According to r2SCAN, neutral gallium on the antimony site (Ga_{Sb}) in monoclinic ordered Ga0.75Al0.25P0.5Sb0.5 (C2) (32-atom cell) has a mean outward relaxation of the nearest neighbours around the defect of -0.105 Å and a largest host-atom relaxation distance of 0.141 Å.
At the r2SCAN level, a neutral vacancy on the tin sublattice (V_{Sn}) (11-fold site) in rhombohedral Mg2Pd3Sn2 (R3m) (28-atom cell) shows a mean outward relaxation of the nearest neighbours around the defect of -0.025 Å and a largest host-atom relaxation distance of 0.223 Å.
According to r2SCAN, neutral antimony on the gallium site (Sb_{Ga}) (site 1 of 3) in monoclinic Ga3In4Sb7 (Cm) (42-atom cell) has a mean outward relaxation of the nearest neighbours around the defect of 0.249 Å and a largest host-atom relaxation distance of 0.302 Å.
At the r2SCAN level, a neutral vacancy on the iron sublattice (V_{Fe}) in tetragonal CoFeSb2Ti2 (I-42d) (24-atom cell) shows a mean outward relaxation of the nearest neighbours around the defect of -0.020 Å and a largest host-atom relaxation distance of 0.060 Å.
According to r2SCAN, a neutral As vacancy (site 4 of 4) in Ga2Al2PAs3 (Cm) (32-atom cell) has a mean outward relaxation of the nearest neighbours around the defect of -0.182 Å and a largest host-atom relaxation distance of 0.644 Å.
At the r2SCAN level, a neutral vacancy on the zirconium sublattice (V_{Zr}) in tetragonal InIr2Zr (P4/mmm) (32-atom cell) shows a mean outward relaxation of the nearest neighbours around the defect of -0.018 Å and a largest host-atom relaxation distance of 0.199 Å.
According to HSE06, a neutral Mn vacancy in Na3Mn2SbO6 (C2/m) (48-atom cell) has a mean outward relaxation of the nearest neighbours around the defect of 0.201 Å and a largest host-atom relaxation distance of 0.339 Å.
At the PBEsol level, a neutral Pt-on-Ni antisite (site 5 of 6) in Pt5Ni6 (P1) (33-atom cell) shows a mean outward relaxation of the nearest neighbours around the defect of 0.038 Å and a largest host-atom relaxation distance of 0.083 Å.
At the r2SCAN level, a neutral Se vacancy (site 5 of 7) in Cd7HgSe7Te (Cm) (32-atom cell) shows a mean outward relaxation of the nearest neighbours around the defect of -0.240 Å and a largest host-atom relaxation distance of 0.860 Å.
At the HSE06 level, a neutral Ga-on-Al antisite (next to 4 As) in Ga5Al2As6Sb (Cm) (42-atom cell) shows a mean outward relaxation of the nearest neighbours around the defect of 0.004 Å and a largest host-atom relaxation distance of 0.005 Å.
According to r2SCAN, a neutral vacancy on the niobium sublattice (V_{Nb}) in hexagonal Co3IrNb2 (P63/mmc) (36-atom cell) (remark: doubtful: the cells may be in different spin or electronic states, so their differences needn't come from the stated change) has a mean outward relaxation of the nearest neighbours around the defect of -0.047 Å and a largest host-atom relaxation distance of 0.212 Å.
At the r2SCAN level, a neutral Ga-on-P antisite (site 3 of 3) in Al4GaP3As2 (Cm) (30-atom cell) shows a mean outward relaxation of the nearest neighbours around the defect of 0.074 Å and a largest host-atom relaxation distance of 0.132 Å.
According to r2SCAN, neutral phosphorus on the gallium site (P_{Ga}) (site 2 of 2) in rhombohedral GaIn2P3 (R3) (24-atom cell) has a mean outward relaxation of the nearest neighbours around the defect of 0.052 Å and a largest host-atom relaxation distance of 0.059 Å.
At the r2SCAN+D3(BJ) level, neutral selenium on the molybdenum site (Se_{Mo}) (site 3 of 3) in orthorhombic Mo3ReS4Se4 (Pmm2) (24-atom cell) shows a mean outward relaxation of the nearest neighbours around the defect of 0.088 Å and a largest host-atom relaxation distance of 0.127 Å.
At the r2SCAN level, neutral rhodium on the germanium site (Rh_{Ge}) (5-fold site) in tetragonal Ge3La2Rh4Zn (P-4m2) (30-atom cell) shows a mean outward relaxation of the nearest neighbours around the defect of 0.056 Å and a largest host-atom relaxation distance of 0.357 Å.
At the r2SCAN level, neutral niobium on the molybdenum site (Nb_{Mo}) in orthorhombic ordered Ta0.5Nb0.5W0.5Mo0.5 (Cmm2) (36-atom cell) shows a mean outward relaxation of the nearest neighbours around the defect of 0.027 Å and a largest host-atom relaxation distance of 0.031 Å.